First-principles data

| formula | space group | method | remark | enthalpy of mixing ΔH_mix from the C2/m end members MgPb₄Se₅ and MgSn₄Se₅ [meV per atom] |
|---|---|---|---|---|
| Pb₃SnMgSe₅ | #8 | r²SCAN+rVV10 | doubtful: it includes the strain energy of another functional's geometry | -0.530 |